Simulation summary

According to ωB97X-D3(BJ), gaseous RuCl3(NH2)⁺ (doublet, cation of: amidotrichlororuthenium) has an E<sub>ZPE</sub> of 0.846 eV, a harmonic wavenumber of the lowest-frequency vibration of 108 cm⁻¹ and a highest vibrational frequency in the harmonic approximation of 3595 cm⁻¹.
According to ωB97X-D3(BJ), gaseous SiCl2(thf) (name: dichloro(tetrahydrofuran)silicon) has an E<sub>ZPE</sub> of 3.369 eV.
At the ωB97X-D3(BJ) level, gaseous Mg(NH2)⁻ (singlet, anion of: amidomagnesium) shows an E<sub>ZPE</sub> of 0.604 eV.
At the ωB97X-D3(BJ) level, gaseous CF3C≡CH (name: 3,3,3-trifluoropropyne) shows an E<sub>ZPE</sub> of 0.921 eV, a harmonic wavenumber of the lowest-frequency vibration of 185 cm⁻¹ and a highest vibrational frequency in the harmonic approximation of 3477 cm⁻¹.
According to ωB97X-D3(BJ), gaseous Y(OH)⁺ (doublet, cation of: hydroxoyttrium) has an E<sub>ZPE</sub> of 0.348 eV.
At the ωB97X-D3(BJ) level, gaseous 1,3-C4F6⁻ (doublet, anion of: hexafluoro-1,3-butadiene) shows an E<sub>ZPE</sub> of 0.952 eV.
According to ωB97X-D3(BJ), gaseous IrO2Cl2⁺ (singlet, cation of: dichlorodioxoiridium) has an E<sub>ZPE</sub> of 0.257 eV, a harmonic wavenumber of the lowest-frequency vibration of 151 cm⁻¹ and a highest vibrational frequency in the harmonic approximation of 1097 cm⁻¹.
According to ωB97X-D3(BJ), gaseous TeOF2 (name: difluorooxotellurium) has an E<sub>ZPE</sub> of 0.188 eV.
According to ωB97X-D3(BJ), gaseous chd⁺ (doublet, cation of: 1,3-cyclohexadiene) has an E<sub>ZPE</sub> of 3.333 eV.
At the ωB97X-D3(BJ) level, gaseous YCl2(NHMe)⁺ (doublet, cation of: dichloro(methylamido)yttrium) shows an E<sub>ZPE</sub> of 1.476 eV.
According to ωB97X-D3(BJ), gaseous Mo(iPrCp)H2⁻ (quintet, anion of: dihydrido(isopropylcyclopentadienyl)molybdenum) (remark: a ground state's spin is unsure) has an E<sub>ZPE</sub> of 4.831 eV.
At the ωB97X-D3(BJ) level, gaseous AlMe(OtBu)⁻ (singlet, anion of: (tert-butoxo)(methyl)aluminium) shows an E<sub>ZPE</sub> of 4.347 eV.
According to ωB97X-D3(BJ), gaseous C2H5Br (name: bromoethane) has an E<sub>ZPE</sub> of 1.814 eV, a harmonic wavenumber of the lowest-frequency vibration of 260 cm⁻¹ and a highest vibrational frequency in the harmonic approximation of 3190 cm⁻¹.
At the ωB97X-D3(BJ) level, gaseous Mg(CF3)Cl⁻ (doublet, anion of: chloro(trifluoromethyl)magnesium) shows an E<sub>ZPE</sub> of 0.358 eV, a harmonic wavenumber of the lowest-frequency vibration of 27 cm⁻¹ and a highest vibrational frequency in the harmonic approximation of 1136 cm⁻¹.
At the ωB97X-D3(BJ) level, gaseous MoH6 (name: molybdenum hexahydride) shows an E<sub>ZPE</sub> of 1.231 eV, a harmonic wavenumber of the lowest-frequency vibration of 714 cm⁻¹ and a highest vibrational frequency in the harmonic approximation of 2153 cm⁻¹.
At the ωB97X-D3(BJ) level, gaseous Pt(CO)2(SMe2) (name: dicarbonyl(dimethyl sulfide)platinum) shows an E<sub>ZPE</sub> of 2.554 eV.
According to ωB97X-D3(BJ), gaseous Ge(OEt)4⁻ (doublet, anion of: tetraethoxygermane) (remark: the ion is at best metastable) has an E<sub>ZPE</sub> of 7.645 eV.
According to ωB97X-D3(BJ), gaseous InHBr⁺ (singlet, cation of: bromohydridoindium) has an E<sub>ZPE</sub> of 0.202 eV.
At the ωB97X-D3(BJ) level, gaseous SO2Br2 (name: dibromodioxosulfur) shows an E<sub>ZPE</sub> of 0.318 eV, a harmonic wavenumber of the lowest-frequency vibration of 136 cm⁻¹ and a highest vibrational frequency in the harmonic approximation of 1470 cm⁻¹.
According to ωB97X-D3(BJ), gaseous Hf(MeCp)(NMe2)3⁺ (doublet, cation of: tris(dimethylamido)(methylcyclopentadienyl)hafnium) has an E<sub>ZPE</sub> of 9.773 eV.
At the ωB97X-D3(BJ) level, gaseous ClF5⁻ (doublet, anion of: chlorine pentafluoride) shows an E<sub>ZPE</sub> of 0.264 eV, a harmonic wavenumber of the lowest-frequency vibration of 150 cm⁻¹ and a highest vibrational frequency in the harmonic approximation of 621 cm⁻¹.
According to ωB97X-D3(BJ), gaseous Al(OEt)2 (name: diethoxoaluminium) has an E<sub>ZPE</sub> of 3.858 eV.
According to ωB97X-D3(BJ), gaseous MgI2 (name: magnesium diiodide) has an E<sub>ZPE</sub> of 0.050 eV.
At the ωB97X-D3(BJ) level, gaseous InF2I⁻ (doublet, anion of: difluoroiodoindium) shows an E<sub>ZPE</sub> of 0.093 eV.